1. Hf2GeSiO8 [I-4], In substituting for Hf (site 1 of 2), 1 in 4: PBE calculated maximum bandgap in the neighbourhood of the Fermi energy 3.640 eV, calculated HOMO-LUMO gap 0.000 eV
2. MoN₂Zr [P3m1], neutral missing N atom, -0.5% biaxial strain in the (0001) plane of the ordered structure, 36-atom supercell, referenced to the pure elements: LDA (remark: doubtful: it includes the strain energy of another functional's geometry) formation enthalpy 1.61 eV
3. La₃Si₂ [P4/mbm], Ge substituting for Si, 1 in every 12 substituted: PET-OMAD-S (machine-learned potential) energy of substitution -0.29 eV
4. Na6ZnS4 [P63mc]: r2SCAN+D3(BJ) (remark: doubtful: it includes the strain energy of another functional's geometry) ΔEf -1.32 eV/atom
5. ordered CdSi₀.₅Ge₀.₅O₃ [R3̄]: HSE06@PBE calculated band gap 3.58 eV
6. SnSi7C6Ge2 [Pm], neutral C vacancy (site 5 of 6), 32-atom cell: r2SCAN+D3(BJ)-ATM DOS within ~0.4 eV of EF 0.098 states/eV per atom
7. wurtzite SnC [P63mc]: LDA ΔEf 0.77 eV/atom
8. ordered InGa₀.₅Al₀.₅O₃ [R3], Cd substituting for Ga, 1 in every 4 substituted: PBEsol calculated maximum bandgap in the neighbourhood of the Fermi energy 1.612 eV, calculated HOMO-LUMO gap 0.000 eV
9. HfSiTe (100) surface [P4/nmm], 5.5 Å thick layer: r2SCAN ionization potential 4.41 eV
10. Al3PAs2 [I-4m2], (100) surface, 5.9 Å film: PBEsol surface energy 0.92 J/m²
11. epsilon-InSe [P-6m2], Bi substituting for Se (site 2 of 2), 1 in 16: LDA (remark: doubtful: it includes the strain energy of another functional's geometry) energy of substitution 1.92 eV
12. wurtzite CdSe (101̄0) surface, 11.4 Å thick layer: r2SCAN mean nearest-neighbor separation 2.602 angstrom, film thickness (nucleus to nucleus) 9.252 angstrom, shortest interatomic contact 2.533 angstrom
13. AlN₃Sc₂ (001) surface [C2/m], 11.8 Å thick layer: r2SCAN ionization potential 3.69 eV
14. Li4AgCl5 [R-3m]: HSE06 calculated maximum bandgap in the neighbourhood of the Fermi energy 4.794 eV, calculated HOMO-LUMO gap 4.794 eV
15. Hf₂OS₅Sn, nanosheet: PBEsol (remark: doubtful) ionization potential 6.23 eV
16. GeN₄Si₂ [P2₁/m], C substituting for N (site 3 of 4), 1 in every 16 substituted: WC (remark: doubtful: it includes the strain energy of another functional's geometry) energy of substitution 3.47 eV
17. GeHfN₄Si [I2₁2₁2₁]: PBE average volume per atom 11.5 Å³/atom
18. ordered AlAs₀.₂₅P₀.₇₅ [P4̄3m], neutral antisite Al on the P sublattice, 32-atom supercell: PBE largest on-site spin moment 0.164 Bohr magnetons
19. orthorhombic LaGaO3 [Pnma], (100) surface, 8.3 Å film: PBEsol ionization potential 6.03 eV
20. HgI₄Li₂ [P4̄2m], neutral missing Hg atom, 28-atom supercell: HSE06@PBE calculated maximum bandgap in the neighbourhood of the Fermi energy 1.699 eV, calculated HOMO-LUMO gap 1.470 eV, M_tot per cell 2 Bohr magnetons, largest on-site spin moment 0.244 Bohr magnetons
21. S₂Sn, nanosheet: PBE ionization potential 7.04 eV
22. MnFeP2Te6 [R3], sheet, 2 layers: r2SCAN+rVV10 (remark: doubtful) net spin moment 0.32 μB/atom
23. As₂CaFeMn [I4̄m2]: SevenNet-l3i5 (machine-learned potential) (remark: doubtful: it relaxed to a cell whose proportions differ from the given one's by over 8%) ΔEf -0.56 eV/atom
24. ordered HfMo₀.₅W₀.₅O₅ [Cm]: PBEsol mixing enthalpy with respect to Pm HfMoO₅ and Pm HfWO₅ 1.073 meV atom⁻¹